monoclinic TiMoS4 (Pm) by DFT (LDA) -> DOS within ~0.2 eV of EF 0.572 states/eV per atom